Simulation summary

When W2S3Se in P3m1 is calculated with HSE06@PBE, the calculated lowest direct band-gap energy E_dir is 2.021 eV.

We ran HSE06 on ZrSi3O8 in Pm and found that its calculated lowest direct band-gap energy E_dir is 5.796 eV.

When In3GaSe2S2 in P3m1 (-1% biaxial strain in the (0001) plane) is calculated with HSE06@PBE, the calculated lowest direct band-gap energy E_dir is 1.453 eV.

We ran PBE0@PBE on KAu3S2 in C2/m (ε_[001] = +2.25%, uniaxial) and found that its calculated lowest direct band-gap energy E_dir is 2.825 eV.

When B1 PbTe (-1.5% (110) biaxial strain, out-of-plane dimension fixed) is calculated with PBE, the calculated lowest direct band-gap energy E_dir is 0.725 eV. Measurements on unstrained PbTe (rocksalt, Fm-3m) find a smallest direct gap of 0.32 eV (300 K).

When TiSiO4 in Cmmm (-1.5% uniaxial strain along [100]) is calculated with GW (G0W0@PBE), the calculated lowest direct band-gap energy E_dir is 2.723 eV.

We ran HSE06 on Ti2Pt2SiGe in P-4m2 (ε_[100] = -1.2%, uniaxial) and found that its calculated lowest direct band-gap energy E_dir is 1.610 eV.

We ran HSE06@PBE on Cs2SnI6 in Fm-3m (ε_[111] = -2%, uniaxial) and found that its calculated lowest direct band-gap energy E_dir is 0.923 eV.